Calculated properties

H interstitial in 1:1:2 (In:Ga:Zn) amorphous In-Ga-Zn oxide (charge -1, H bonded to an O whose neighbours are Zn at 1.99 Å, Zn at 2.14 Å, In at 2.26 Å, next O at 1.68 Å from the H) was studied in r²SCAN (remark: a learned potential made the glass; this method's wavenumbers just missed their lab check), where its harmonic vibrational frequency of the O-H stretch equals 3208 cm^-1, its O–H bond length equals 0.989 angstrom and its q_Bader(H) equals 0.61 e. H_i defect in amorphous In-Zn oxide, cation ratio In:Zn = 1:2 (-1 charge state, hydroxyl O coordinated to Zn (2.05 Å), In (2.17 Å) and Zn (2.38 Å), H 2.5 Å from its second-nearest O) was studied in r²SCAN (remark: a learned potential made the glass; this method's wavenumbers just missed their lab check), where its harmonic vibrational frequency of the O-H stretch equals 3732 cm^-1, its O–H bond length equals 0.966 angstrom and its q_Bader(H) equals 0.57 e. H_i in a-InGaZnO4 (quench rate 270 K/ps) (-1 charge, hydroxyl H on an O linked to Zn at 1.99 Å and In at 2.17, 2.45 Å, next O at 1.55 Å from H) was studied in r²SCAN (remark: a learned potential made the glass; this method's wavenumbers just missed their lab check), where its harmonic vibrational frequency of the O-H stretch equals 2863 cm^-1, its O–H bond length equals 1.006 angstrom and its q_Bader(H) equals 0.63 e. H_i defect in amorphous In-Ga oxide, cation ratio In:Ga = 2:1 (+1 charge state, OH with O bonded to In×2 (2.26/2.32 Å), d(H···O) = 2.0 Å to the next O) was studied in r²SCAN (remark: a learned potential made the glass; this method's wavenumbers just missed their lab check), where its harmonic vibrational frequency of the O-H stretch equals 3559 cm^-1, its O–H bond length equals 0.973 angstrom and its q_Bader(H) equals 0.57 e. Within r²SCAN, H interstitial in 1:4:1 (In:Ga:Zn) amorphous In-Ga-Zn oxide (-1 charge state, OH with O bonded to Ga×2 (1.89/1.90 Å), d(H···O) = 1.67 Å to the next O) (remark: a learned potential made the glass; this method's wavenumbers just missed their lab check) is found to have a harmonic vibrational frequency of the O-H stretch of 2998 cm^-1, an O–H bond length of 1.002 angstrom and a q_Bader(H) of 0.62 e. H_i defect in amorphous In-Ga oxide, cation ratio In:Ga = 1:2 (q = -1, hydroxyl with O–Ga = 1.96 Å and O–In = 2.17 Å, next O at 2.08 Å from H) was studied in r²SCAN (remark: a learned potential made the glass; this method's wavenumbers just missed their lab check), where its harmonic vibrational frequency of the O-H stretch equals 3524 cm^-1, its O–H bond length equals 0.978 angstrom and its q_Bader(H) equals 0.61 e. interstitial H in amorphous In-Ga-Zn oxide (In:Ga:Zn = 3:2:1) (charge +1, as a hydroxyl whose O is bonded to Zn at 1.98 Å, In at 2.11 Å, Zn at 2.26 Å, with the next O 1.55 Å from H) was studied in r²SCAN (remark: a learned potential made the glass; this method's wavenumbers just missed their lab check), where its harmonic vibrational frequency of the O-H stretch equals 2690 cm^-1, its O–H bond length equals 1.019 angstrom and its q_Bader(H) equals 0.64 e. Within r²SCAN, interstitial H in amorphous In-Ga-Zn oxide (In:Ga:Zn = 2:1:3) (charge -1, as a hydroxyl whose O is bonded to Zn at 1.99 Å, Zn at 2.02 Å, Zn at 2.02 Å, with the next O 1.61 Å from H) (remark: a learned potential made the glass; this method's wavenumbers just missed their lab check) is found to have a harmonic vibrational frequency of the O-H stretch of 2994 cm^-1, an O–H bond length of 1.001 angstrom and a q_Bader(H) of 0.60 e. H interstitial in 3:1:2 (In:Sn:Zn) amorphous In-Sn-Zn oxide (charge: -1, species: hydroxyl, metal neighbors of O: Zn 1.96 Å, In 2.23 Å, Sn 2.41 Å, H to next O: 1.82 Å) was studied in r²SCAN (remark: a learned potential made the glass; this method's wavenumbers just missed their lab check), where its harmonic vibrational frequency of the O-H stretch equals 3322 cm^-1, its O–H bond length equals 0.985 angstrom and its q_Bader(H) equals 0.61 e. Within r²SCAN, interstitial H in amorphous In-Ga-Zn oxide (In:Ga:Zn = 1:1:4) (charge -1, as a hydroxyl whose O is bonded to Zn at 2.01 Å, Zn at 2.06 Å, Zn at 2.08 Å, with the next O 1.54 Å from H) (remark: a learned potential made the glass; this method's wavenumbers just missed their lab check) is found to have a harmonic vibrational frequency of the O-H stretch of 2575 cm^-1, an O–H bond length of 1.025 angstrom and a q_Bader(H) of 0.62 e. H_i defect in amorphous In-Zn oxide, cation ratio In:Zn = 1:5 (charge +1, H bonded to an O whose neighbours are Zn at 2.01 Å, Zn at 2.14 Å, In at 2.49 Å, next O at 2.27 Å from the H) was studied in r²SCAN (remark: a learned potential made the glass; this method's wavenumbers just missed their lab check), where its harmonic vibrational frequency of the O-H stretch equals 3569 cm^-1, its O–H bond length equals 0.976 angstrom and its q_Bader(H) equals 0.57 e. Within r²SCAN, H_i defect in amorphous Ga-Zn oxide, cation ratio Ga:Zn = 1:5 (q = +1, H attached to an O that binds Zn at 1.99 Å, 2.09 Å and 2.10 Å, with the second-nearest O 2.65 Å from H) (remark: a learned potential made the glass; this method's wavenumbers just missed their lab check) is found to have a harmonic vibrational frequency of the O-H stretch of 3711 cm^-1, an O–H bond length of 0.968 angstrom and a q_Bader(H) of 0.57 e. Within r²SCAN, H_i defect in amorphous Ga-Zn oxide, cation ratio Ga:Zn = 2:1 (q = +1, hydroxyl with O–Ga = 1.91 Å and O–Zn = 1.94 Å, next O at 1.93 Å from H) (remark: a learned potential made the glass; this method's wavenumbers just missed their lab check) is found to have a harmonic vibrational frequency of the O-H stretch of 3541 cm^-1, an O–H bond length of 0.975 angstrom and a q_Bader(H) of 0.60 e. Within r²SCAN, H_i defect in amorphous In-Zn oxide, cation ratio In:Zn = 1:3 (q = -1, hydroxyl with O–Zn = 1.96 Å and O–In = 2.08 Å, next O at 2.73 Å from H) (remark: a learned potential made the glass; this method's wavenumbers just missed their lab check) is found to have a harmonic vibrational frequency of the O-H stretch of 3416 cm^-1, an O–H bond length of 0.976 angstrom and a q_Bader(H) of 0.50 e. Within r²SCAN, interstitial H in amorphous In-Ga-Zn oxide (In:Ga:Zn = 2:1:1) (charge +1, as a hydroxyl whose O is bonded to In at 2.08 Å, In at 2.29 Å, In at 2.51 Å, with the next O 1.8 Å from H) (remark: a learned potential made the glass; this method's wavenumbers just missed their lab check) is found to have a harmonic vibrational frequency of the O-H stretch of 3370 cm^-1, an O–H bond length of 0.982 angstrom and a q_Bader(H) of 0.60 e. Within r²SCAN, interstitial H in amorphous In-Ga-Zn oxide (In:Ga:Zn = 1:3:6) (charge -1, as a hydroxyl whose O is bonded to In at 2.06 Å, In at 2.18 Å, with the next O 1.6 Å from H) (remark: a learned potential made the glass; this method's wavenumbers just missed their lab check) is found to have a harmonic vibrational frequency of the O-H stretch of 2986 cm^-1, an O–H bond length of 1.000 angstrom and a q_Bader(H) of 0.62 e. H interstitial in 5:1:6 (In:Ga:Zn) amorphous In-Ga-Zn oxide (+1 charge state, OH with O bonded to In×2 (2.10/2.26 Å), d(H···O) = 2.02 Å to the next O) was studied in r²SCAN (remark: a learned potential made the glass; this method's wavenumbers just missed their lab check), where its harmonic vibrational frequency of the O-H stretch equals 3480 cm^-1, its O–H bond length equals 0.979 angstrom and its q_Bader(H) equals 0.59 e. Within r²SCAN, interstitial H in amorphous In-Ga-Zn oxide (In:Ga:Zn = 1:3:2) (charge -1, as a hydroxyl whose O is bonded to Zn at 2.13 Å, In at 2.24 Å, In at 2.31 Å, with the next O 2.28 Å from H) (remark: a learned potential made the glass; this method's wavenumbers just missed their lab check) is found to have a harmonic vibrational frequency of the O-H stretch of 3622 cm^-1, an O–H bond length of 0.974 angstrom and a q_Bader(H) of 0.59 e. H interstitial in 2:2:1 (In:Ga:Zn) amorphous In-Ga-Zn oxide (-1 charge, hydroxyl H on an O linked to Zn at 1.93 Å and In at 2.13, 2.29 Å, next O at 1.34 Å from H) was studied in r²SCAN (remark: a learned potential made the glass; this method's wavenumbers just missed their lab check), where its harmonic vibrational frequency of the O-H stretch equals 2250 cm^-1, its O–H bond length equals 1.044 angstrom and its q_Bader(H) equals 0.64 e. Within r²SCAN, interstitial H in amorphous Ga-Zn oxide (Ga:Zn = 1:1) (charge -1, as a hydroxyl whose O is bonded to Ga at 1.91 Å, Zn at 2.03 Å, Zn at 2.12 Å, with the next O 1.59 Å from H) (remark: a learned potential made the glass; this method's wavenumbers just missed their lab check) is found to have a harmonic vibrational frequency of the O-H stretch of 2562 cm^-1, an O–H bond length of 1.027 angstrom and a q_Bader(H) of 0.64 e. Within r²SCAN, H_i defect in amorphous In-Ga oxide, cation ratio In:Ga = 1:5 (charge +1, H bonded to an O whose neighbours are Ga at 2.02 Å, Ga at 2.15 Å, In at 2.32 Å, next O at 1.68 Å from the H) (remark: a learned potential made the glass; this method's wavenumbers just missed their lab check) is found to have a harmonic vibrational frequency of the O-H stretch of 3214 cm^-1, an O–H bond length of 0.991 angstrom and a q_Bader(H) of 0.63 e. Within r²SCAN, H_i in amorphous Ga2O3 (+1 charge state, OH with O bonded to Ga×2 (1.85/1.93 Å), d(H···O) = 1.52 Å to the next O) (remark: a learned potential made the glass; this method's wavenumbers just missed their lab check) is found to have a harmonic vibrational frequency of the O-H stretch of 2610 cm^-1, an O–H bond length of 1.021 angstrom and a q_Bader(H) of 0.62 e. interstitial H in amorphous In-Ga-Zn oxide (In:Ga:Zn = 5:1:3) (charge +1, as a hydroxyl whose O is bonded to In at 2.16 Å, In at 2.17 Å, In at 2.38 Å, with the next O 1.64 Å from H) was studied in r²SCAN (remark: a learned potential made the glass; this method's wavenumbers just missed their lab check), where its harmonic vibrational frequency of the O-H stretch equals 2953 cm^-1, its O–H bond length equals 1.003 angstrom and its q_Bader(H) equals 0.63 e. H interstitial in 10:1:1 (In:Ga:Zn) amorphous In-Ga-Zn oxide (q = -1, H attached to an O that binds In at 2.23 Å, 2.26 Å and 2.48 Å, with the second-nearest O 1.91 Å from H) was studied in r²SCAN (remark: a learned potential made the glass; this method's wavenumbers just missed their lab check), where its harmonic vibrational frequency of the O-H stretch equals 3526 cm^-1, its O–H bond length equals 0.977 angstrom and its q_Bader(H) equals 0.59 e. Within r²SCAN, H_i in amorphous In2O3 (q = -1, H attached to an O that binds In at 2.28 Å, 2.35 Å and 2.58 Å, with the second-nearest O 2.26 Å from H) (remark: a learned potential made the glass; this method's wavenumbers just missed their lab check) is found to have a harmonic vibrational frequency of the O-H stretch of 3712 cm^-1, an O–H bond length of 0.967 angstrom and a q_Bader(H) of 0.54 e. Within r²SCAN, H interstitial in 3:1:1 (In:Ga:Zn) amorphous In-Ga-Zn oxide (charge: +1, species: hydroxyl, metal neighbors of O: Ga 1.88 Å, Zn 2.15 Å, In 2.32 Å, H to next O: 1.45 Å) (remark: a learned potential made the glass; this method's wavenumbers just missed their lab check) is found to have a harmonic vibrational frequency of the O-H stretch of 2527 cm^-1, an O–H bond length of 1.023 angstrom and a q_Bader(H) of 0.63 e. Within r²SCAN, H_i defect in amorphous In-Zn oxide, cation ratio In:Zn = 2:1 (+1 charge, hydroxyl H on an O linked to Zn at 2.04 Å and In at 2.21, 2.27 Å, next O at 2.05 Å from H) (remark: a learned potential made the glass; this method's wavenumbers just missed their lab check) is found to have a harmonic vibrational frequency of the O-H stretch of 3448 cm^-1, an O–H bond length of 0.981 angstrom and a q_Bader(H) of 0.60 e. H interstitial in 2:1:2 (In:Ga:Zn) amorphous In-Ga-Zn oxide (-1 charge, hydroxyl H on an O linked to Zn at 2.02 Å and In at 2.33, 2.33 Å, next O at 1.71 Å from H) was studied in r²SCAN (remark: a learned potential made the glass; this method's wavenumbers just missed their lab check), where its harmonic vibrational frequency of the O-H stretch equals 3200 cm^-1, its O–H bond length equals 0.991 angstrom and its q_Bader(H) equals 0.61 e. interstitial H in amorphous In-Zn oxide (In:Zn = 5:1) (charge +1, as a hydroxyl whose O is bonded to Zn at 1.96 Å, In at 2.21 Å, In at 2.39 Å, with the next O 1.62 Å from H) was studied in r²SCAN (remark: a learned potential made the glass; this method's wavenumbers just missed their lab check), where its harmonic vibrational frequency of the O-H stretch equals 2838 cm^-1, its O–H bond length equals 1.009 angstrom and its q_Bader(H) equals 0.62 e.